| compound | case | method | remark | Co 2p3/2 core-level binding energy relative to EF (calibrated against one experimental peak) [eV] |
|---|---|---|---|---|
| pristine cobalt (0001) substrate | surface Co atom (bonded to 9 Co, and to F of the adsorbate; level with the adsorbate-free surface's top heavy atom; one of 6 alike) beside reacted SF4 (split into F2S (on Co) and 2 × F (on Co)), at a coverage of 1.19/nm² | RPBE ΔSCF on r²SCAN+rVV10 geometries | its lab check passed, but had no case like this; its calibration, in a metal, may not carry over; other products may be lower; about the mean of a spin-split line | 778.14 |